* zinc-blende InP (F-43m), Ga on P's site, charge +3, spin 1/2, about Cs symmetry, nucleus: In with 3 P at 2.51 to 2.56 Å and 1 Ga at 2.78 Å, 2.78 Å from the atom with the most spin, mean of 2 alike: HSE06 (remark: this charge is never the stable one) Voronoi spin population of the atom 0.137 electrons, s-orbital spin population in the atom's PAW sphere 0.015 electrons, PAW-sphere p spin population of the atom 0.111 electrons, integrated d spin density inside the atomic PAW sphere 0.015 electrons
* 3C-SiC (F-43m), Fe on Si's site, 3C polytype, charge +1, spin 1/2, about D2d symmetry, nucleus: Si with 4 C at 1.88 to 1.89 Å, 4.36 Å from the atom with the most spin, mean of 2 alike: r²SCAN on HSE06 geometries (remark: the ground state is unsure; may be spin-contaminated) Voronoi spin population of the atom 0.000 electrons
* monoclinic hafnium oxide (P2<sub>1</sub>/c), nearest-neighbor Y<sub>Hf</sub>–Zr<sub>Hf</sub> pair, charge +1, spin 1, about C1 symmetry, nucleus: Hf with 7 O at 2.08 to 2.15 Å, 2.15 Å from the atom with the most spin: HSE06 Voronoi spin population of the atom -0.031 electrons, s-orbital spin population in the atom's PAW sphere -0.001 electrons, PAW-sphere p spin population of the atom -0.002 electrons, integrated d spin density inside the atomic PAW sphere -0.032 electrons
* ordered Hf<sub>0.5</sub>Zr<sub>0.5</sub>O<sub>2</sub> (Pc), Au<sub>Hf</sub>, polar orthorhombic phase, Hf and Zr in alternate (001) planes, charge 0, spin 1/2, about C1 symmetry, nucleus: Au with 5 O at 2.00 to 2.20 Å, part of the defect, 2.2 Å from the atom with the most spin: DD-PBE0 on HSE06 geometries Voronoi spin population of the atom 0.338 electrons
* zircon-type hafnium silicate, nearest-neighbor F<sub>O</sub>–Ti<sub>Hf</sub> pair, charge -1, spin 1, about Cs symmetry, nucleus: F with 1 Si at 1.65 Å and 1 Hf at 2.24 Å, part of the defect, 2.75 Å from the atom with the most spin: PBEsol on HSE06 geometries Voronoi spin population of the atom 0.041 electrons
* monoclinic zirconia (P2<sub>1</sub>/c), nearest-neighbor Nb<sub>Zr</sub>–Y<sub>Zr</sub> pair, charge -1, spin 1/2, about C1 symmetry, nucleus: Y with 7 O at 2.18 to 2.37 Å, part of the defect, 3.33 Å from the atom with the most spin: PBEsol on HSE06 geometries Voronoi spin population of the atom 0.001 electrons
* diamond cubic silicon, nearest-neighbor Pt<sub>Si</sub>–S<sub>Si</sub> pair, charge -1, spin 1/2, about Cs symmetry, nucleus: Si with 4 Si at 2.36 to 2.37 Å, 3.83 Å from the atom with the most spin, mean of 2 alike: PBEsol on HSE06 geometries (remark: this charge is never the stable one) Voronoi spin population of the atom 0.038 electrons
* A-lanthanum oxide, nearest-neighbor Ge<sub>La</sub>–N<sub>O</sub> pair, charge +1, spin 1/2, on the O site with 4 La at a mean 2.39 Å, about C1 symmetry, nucleus: La with 6 O at 2.33 to 2.64 Å and 1 N at 3.26 Å, 3.26 Å from the atom with the most spin: DD-PBE0 on HSE06 geometries (remark: this charge is never the stable one) Voronoi spin population of the atom 0.000 electrons